Calculated properties

With binary-encounter-Bethe (BEB) theory on G0W0 levels//ωB97X-D3(BJ), we obtain for gaseous Ga(NH3) (name: amminegallium) (remark: not checked against measurements) a Maxwellian electron-impact ionization rate coefficient at T$_{e}$ = 2 eV of 3.8e-15 m³/s, a Maxwellian electron-impact ionization rate coefficient at T$_{e}$ = 3 eV of 1.2e-14 m³/s, a Maxwellian electron-impact ionization rate coefficient at T$_{e}$ = 5 eV of 3.5e-14 m³/s and a Maxwellian electron-impact ionization rate coefficient at T$_{e}$ = 10 eV of 9.7e-14 m³/s. Calculations on the band of the Ge-N stretch of N bonded to two C and Ge (one mode per cell) at the reacting site after the step SiMe3(NMe2) → SiMe3* + NMe2* on clean germanium (100) surface with p(2×2) dimer buckling (1.3 nm² surface cell) with r²SCAN+rVV10 (remark: not checked against measurements; the product may have lower forms) yield an IR intensity per cell with the field normal to the surface of 3.7 km/mol. Calculations on vacancies created by randomly removing Si atoms in Ni$_{3}$Si (trinickel silicide) in Pm$\bar{3}$m (defect site fraction 5.8/100 overall, 23% on Si sites, spin-polarized with FM initial guess) with LDA on PBEsol geometries yield a N(E$_{F}$) of 1.2 states/(eV atom). Calculations on a Mg$_\text{i}$ center in zinc-blende aluminum phosphide in F$\bar{4}$3m (defects of charge +2, ignoring scattering from mobile carriers) with PBEsol (partly with r²SCAN force constants) + T-matrix and Boltzmann transport (remark: the same calculation in r2SCAN missed its lab check on dopants that give free carriers; the defect's scattering is probably a little low) yield a lattice contribution to the thermal conductivity at 300 K with 1 × 10¹⁷ defects per cm³ of 82.6 W/m·K, a κ$_{ph}$ (T = 300 K, n$_{def}$ = 1 × 10¹⁸ cm⁻³) of 82.0 W/m·K, a k$_{L}$ (300 K, defect conc. 1e19 cm⁻³) of 76.9 W/m·K, a lattice thermal conductivity κ$_{L}$ (300 K, 1e20 defects/cm³) of 54.1 W/m·K and a 300 K lattice thermal conductivity at a defect density of 1E21 cm-3 of 25.1 W/m·K. With r²SCAN+rVV10, we obtain for SiHCl$_{3}$/Cu(100), clean surface (non-dissociative adsorption, θ = 0.99 nm⁻²) (remark: at best metastable, as a reacted form is lower in r2SCAN+rVV10) a deformation energy of the substrate of 0.01 eV, an adsorbate strain energy (distortion/interaction analysis) of 0.01 eV, an interaction energy of the deformed adsorbate and surface of -0.62 eV, a nonlocal dispersion contribution to the adsorption energy of -0.36 eV, a change in zero-point energy upon adsorption of -0.01 eV and a highest harmonic wavenumber of the adsorbate of 1990 cm-1. With RPBE//rev-vdW-DF2, we obtain for the reaction Al(CH3)2Cl* + RuCl2(CO)3* → Al(CH3)2Cl2* + RuCl(CO)3* on Al/Ru-terminated RuAl(110) (remark: a lower minimum lies just before the saddle; only an estimate, as no saddle converged; further bonds break past the saddle) an activation energy relative to the separately adsorbed reactants of 0.24 eV. Calculations on Be diffusion via vacancies in TiSi$_{2}$ (titanium disilicide) in Fddd (Si-site substitutional–vacancy pair, vacancy also on the Si site, a shortest and c longest axis) with r²SCAN (remark: this method missed its lab check) yield an activation energy of diffusion at a fixed vacancy concentration of 0.68 eV. With r²SCAN+rVV10, we obtain for an adjacent Nb-on-Mo and P-on-S substitution pair in suspended monolayer 2H-MoS$_{2}$ (remark: a lower bound, as the guest's own compounds aren't counted; not checked against measurements) a formation energy when neutral (Mo-rich, with Nb from bcc Nb and P from black P) of 0.33 eV and a formation energy when neutral (S-rich, with Nb from bcc Nb and P from black P) of -1.06 eV. With HSE06 on r²SCAN geometries, we obtain for an H atom (neighbours Zn at 1.58 Å (which has 3 O), Zn at 1.70 Å (4 O); nearest O at 2.24 and 2.53 Å) at an O vacancy with one H 4.2 Å away (charge -1; as H on metal; the missing O was bonded to 4 Zn; the metals nearest to the vacant site are Zn at 1.5 Å, Zn at 1.7 Å, In at 2.1 Å, Zn at 2.7 Å and Zn at 3.3 Å) in amorphous InGaZnO_x (In/Ga/Zn molar ratio 1/1/4) (remark: such values missed their lab check, which had only other elements; a learned potential made the glass; it may ionize in a larger cell; metals trap two of the electrons, and in HSE06 such forms are almost never as stable as charge +1) a ²H quadrupole coupling constant C_Q of 0.069 MHz and a η (EFG) of 0.55. Calculations on the reaction Sc(N(CH3)2)3(g) + 1/2 Si2H6(g) → ScSi(s) + 3 CH3NCH2(g) + 3 H2(g) with ωB97M(2) with measured sublimation enthalpies and rev-vdW-DF2's formation energy of the solid (remark: the same calculation in ωB97M-V missed its lab check) yield a 298 K reaction enthalpy of 2.01 eV. Calculations on the (B$_\text{Mg}$ + Li$_\text{Mg}$) complex in MgO (magnesium oxide) (charge +1, spin 1/2, about Cs symmetry, nucleus: Li with 6 O at 1.99 to 2.26 Å and 1 B at 2.44 Å, part of the defect, 3.85 Å from the atom with the most spin) with HSE06 (remark: HSE06, which gave the structure, may spread the hole too far) yield a ⁷Li isotropic hyperfine coupling constant of -0.11 MHz, a lithium-7 axial hyperfine parameter (A∥ − a$_{iso}$)/2 of 0.45 MHz, a nuclear quadrupole coupling constant of lithium-7 of -0.08 MHz and an atomic spin population (Voronoi partitioning) of 0.000 electrons. Calculations on CdTe (cadmium telluride) in F$\bar{4}$3m (tensile loading in the [211] direction, uniaxial stress state) with HSE06 on r²SCAN geometries (remark: the same calculation in r2SCAN missed its lab check) yield an ideal tensile strength estimated at the r2SCAN peak strain of 6.17 GPa. Calculations on the reaction GeCl2(g) + Cl* → GeCl3* (insertion in a surface bond) at a surface Sn atom next to Ge on Cl-covered Ge(001)-2×1 (2.56 nm² cell) with RPBE//r²SCAN+rVV10 (remark: not checked against measurements) yield an activation energy with respect to the adsorbed reactant of 0.24 eV, a transition state energy with respect to the isolated reactants of 0.77 eV, a ΔE‡_rev of 0.42 eV and an overall activation energy, largest rise from any state to a later one of 0.77 eV. Calculations on the reaction O-VO(OiPr)2* + H2O → O-V(OH)2(OiPr)2* (addition across a double bond; following O-H* + VO(OiPr)3 → O-VO(OiPr)2* + iPrOH; the grafted V is bonded to one O of the surface) on alpha-cristobalite SiO$_{2}$ (101) surface, single silanol coverage 4.9 /nm² (1.63 nm² supercell) with r²SCAN+rVV10 yield a length of the newly formed V-O bond in the product of 1.89 Å, a newly formed H-O bond length in the product (shorter of two) of 0.98 Å and a length of the longer of the two newly formed H–O bonds in the product of 1.00 Å. Calculations on N$_{2}$H$_{4}$(ads) on I-precovered Mo(110) with an I areal density of 6.2 × 10^14 cm⁻² (supercell area of 1.12 nm²) with RPBE//rev-vdW-DF2 (remark: the same calculation in rev-vdW-DF2 missed its lab check on clean surfaces) yield an adsorption energy, with more negative values meaning stronger binding of 0.01 eV and a weakening of adsorption relative to the clean surface (positive if weaker) of 0.92 eV. Calculations on the removal of one surface atom as CO2(g) on 4H-polytype SiC(000$\bar{1}$) with a single H on each top C atom, after it has adsorbed 6.1 O per nm² (0.98 nm² supercell) with r²SCAN+rVV10 (remark: not checked against measurements; a rebuilt layer, which a real surface needn't reach; an upper bound; on the hexagonally stacked one of this polytype's two terraces; this coverage is unstable against its neighbours, or a lower structure was missed) yield an energy of removal at the most favourable site found, using surface ligands where any are needed of -0.20 eV.